Computed values

Calculations on RbAg₃Te₂ in C2/m with r2SCAN+rVV10 yield a mean Bader basin volume (Rb) of 29.2 Å³, a mean Bader basin volume (Ag) of 20.5 Å³ and a mean Bader basin volume (Te) of 38.9 Å³. With r2SCAN, we obtain for Ti7Nb3 in Immm a mean Bader basin volume (Ti) of 13.8 Å³ and a mean Bader basin volume (Nb) of 26.0 Å³. Calculations on W₂Ru₃Ga in P4/mmm with r2SCAN yield a mean Bader basin volume (W) of 14.0 Å³, a mean Bader basin volume (Ru) of 15.6 Å³ and a mean Bader basin volume (Ga) of 10.9 Å³. With r2SCAN, we obtain for LaTiTa₃O₁₁ in C2 a mean Bader basin volume (La) of 18.7 Å³, a mean Bader basin volume (Ti) of 7.1 Å³, a mean Bader basin volume (Ta) of 8.9 Å³ and a mean Bader basin volume (O) of 13.4 Å³. Calculations on Hg₃Al₂Se₆ in R3 with r2SCAN+rVV10 yield a mean Bader basin volume (Hg) of 25.5 Å³, a mean Bader basin volume (Al) of 6.7 Å³ and a mean Bader basin volume (Se) of 34.8 Å³. With r2SCAN, we obtain for Fe2IrPd in P4/mmm a mean Bader basin volume (Fe) of 10.2 Å³, a mean Bader basin volume (Ir) of 17.3 Å³ and a mean Bader basin volume (Pd) of 16.6 Å³. With r2SCAN, we obtain for BaCu(CO₃)F₂ in Pbcm a mean Bader basin volume (Ba) of 22.8 Å³, a mean Bader basin volume (Cu) of 9.5 Å³, a mean Bader basin volume (C) of 2.8 Å³, a mean Bader basin volume (O) of 12.5 Å³ and a mean Bader basin volume (F) of 13.6 Å³. Calculations on LaNiSi in P-6m2 with r2SCAN yield a mean Bader basin volume (La) of 22.2 Å³, a mean Bader basin volume (Ni) of 18.2 Å³ and a mean Bader basin volume (Si) of 21.3 Å³. With r2SCAN, we obtain for CaCoGa₆ in P4/mmm a mean Bader basin volume (Ca) of 14.3 Å³, a mean Bader basin volume (Co) of 14.4 Å³ and a mean Bader basin volume (Ga) of 18.6 Å³. Calculations on InAlF₄ in C2/m with r2SCAN+rVV10 yield a mean Bader basin volume (In) of 29.3 Å³, a mean Bader basin volume (Al) of 3.0 Å³ and a mean Bader basin volume (F) of 14.3 Å³. Calculations on C₄H₈F₄O₂Te in C2/c with r2SCAN+rVV10 yield a mean Bader basin volume (C) of 7.4 Å³, a mean Bader basin volume (H) of 6.2 Å³, a mean Bader basin volume (O) of 11.8 Å³, a mean Bader basin volume (Te) of 14.1 Å³ and a mean Bader basin volume (F) of 14.9 Å³. With r2SCAN, we obtain for Sr2PtGa3 in P-6m2 a mean Bader basin volume (Sr) of 20.2 Å³, a mean Bader basin volume (Pt) of 33.2 Å³ and a mean Bader basin volume (Ga) of 25.6 Å³. With r2SCAN, we obtain for Zr₃Ti₂ in C2/c a mean Bader basin volume (Zr) of 22.3 Å³ and a mean Bader basin volume (Ti) of 19.1 Å³. Calculations on Zr8Co2Pd in C2/m with r2SCAN yield a mean Bader basin volume (Zr) of 18.4 Å³, a mean Bader basin volume (Co) of 22.5 Å³ and a mean Bader basin volume (Pd) of 28.2 Å³. With r2SCAN, we obtain for La2ScAg2 in P4/mbm a mean Bader basin volume (La) of 26.0 Å³, a mean Bader basin volume (Sc) of 23.6 Å³ and a mean Bader basin volume (Ag) of 31.7 Å³. With r2SCAN, we obtain for Rh2CrAl in P4/mmm a mean Bader basin volume (Rh) of 19.4 Å³, a mean Bader basin volume (Cr) of 9.9 Å³ and a mean Bader basin volume (Al) of 5.6 Å³. With r2SCAN+rVV10, we obtain for CsScIn₂Br₆ in P2₁/c a mean Bader basin volume (Cs) of 41.1 Å³, a mean Bader basin volume (Sc) of 10.4 Å³, a mean Bader basin volume (In) of 32.6 Å³ and a mean Bader basin volume (Br) of 37.9 Å³. Calculations on Y₃Au₄Zn₂ in Amm2 with r2SCAN yield a mean Bader basin volume (Y) of 15.3 Å³, a mean Bader basin volume (Au) of 26.8 Å³ and a mean Bader basin volume (Zn) of 17.1 Å³. Calculations on Ti₂PtZn₂ in I4/mmm with r2SCAN yield a mean Bader basin volume (Ti) of 10.9 Å³, a mean Bader basin volume (Pt) of 21.2 Å³ and a mean Bader basin volume (Zn) of 16.2 Å³. Calculations on SrLa6In5 in Immm with r2SCAN yield a mean Bader basin volume (Sr) of 22.6 Å³, a mean Bader basin volume (La) of 28.0 Å³ and a mean Bader basin volume (In) of 39.5 Å³. Calculations on NH₄Zr₂(PO₄)₃ in R3c with r2SCAN yield a mean Bader basin volume (N) of 15.1 Å³, a mean Bader basin volume (H) of 3.0 Å³, a mean Bader basin volume (Zr) of 10.0 Å³, a mean Bader basin volume (P) of 2.8 Å³ and a mean Bader basin volume (O) of 17.0 Å³. With r2SCAN, we obtain for Zr₂Ni₃Ga in P6₃/mmc a mean Bader basin volume (Zr) of 14.2 Å³, a mean Bader basin volume (Ni) of 14.4 Å³ and a mean Bader basin volume (Ga) of 14.8 Å³. With r2SCAN+U, we obtain for BiZnCoO5 in P21/c a mean Bader basin volume (Bi) of 13.8 Å³, a mean Bader basin volume (Zn) of 10.7 Å³, a mean Bader basin volume (Co) of 9.2 Å³ and a mean Bader basin volume (O) of 15.0 Å³. With r2SCAN, we obtain for La4RuGa in C2/c a mean Bader basin volume (La) of 29.5 Å³, a mean Bader basin volume (Ru) of 26.1 Å³ and a mean Bader basin volume (Ga) of 35.7 Å³.